First-principles data

crystal & system & theory & remark & mean cation Bader charge in cation layer 7 (counted from the polarization's positive face) [e] & mean cation Bader charge in cation layer 8 (counted from the polarization's positive face) [e] \\
\hline
a free-standing (011) film of 8 cation layers cut from polar orthorhombic (Pca21) Hf0.5Zr0.5O2 & polar axis c, Hf and Zr in alternate planes, with 1 × (O replaced by N on the positive face and H⁺ added on the negative face) per 37 Å² cell & r²SCAN+rVV10 & not checked against measurements & 2.68 & 2.62 \\
slab model of the orthorhombic Pca21 HfO2 (011) surface (free-standing, 8 cation layers) & polar along c, each face carrying 1 HF per 37 Å² surface cell & r²SCAN+rVV10 & not checked against measurements; it may have no barrier to the lower form; only metastable & 2.65 & 2.66 \\
slab model of the orthorhombic Pca21 ZrO2 (101) surface (free-standing, 8 cation layers) & polar axis [001], 3 × (O → NH) per side per 37 Å², surfaces named by the polarization before relaxation & r²SCAN+rVV10 & not checked against measurements; the film left that phase as it relaxed, and what it became depends on the search & 2.60 & 2.54 \\